Simulation summary

Q: What does HSE06 hybrid DFT give for Bi4IrI3 (C2/m)?
A: The calculated smallest direct band-gap energy Eg,dir is 0.52 eV.

Task: estimate the r2SCAN+rVV10 result for Pd3Ag2HgTe2 (Pmma).
Answer: theoretical density 10.68 g/cm³, energy relative to competing phases 34 meV per atom, crystal binding energy relative to isolated atoms 3.40 eV/atom and N(EF) 0.43 per eV per atom

Q: What does HSE06 hybrid DFT give for Na2HgF4 (Cmmm)?
A: The calculated smallest direct band-gap energy Eg,dir is 4.27 eV, the theoretical density is 4.77 g/cm³ and the energy relative to competing phases is 51 meV per atom.

Q: What does HSEsol give for HgAl2Se4 (I-42m)?
A: The formation energy from the elements is -0.82 eV/atom.